Computed values

PBEsol predicts that TaNbCo10 [C2/m] has an energy of mixing from TaCo5 and NbCo5 in the Cmmm structure of 0.098 meV/atom, a Poisson's ratio (Hill average) of 0.297, a longitudinal speed of sound in a polycrystal of 6.099 km/s, a transverse speed of sound in a polycrystal of 3.278 km/s and an elastic Debye temperature of 486.1 K.